With r²SCANh, we obtain for Al2Te4Se [I4/m] a computed band gap of 1.66 eV.
Calculations on InTi$_7$ [No. 225] with HSE06 yield a computed band gap of 0.00 eV.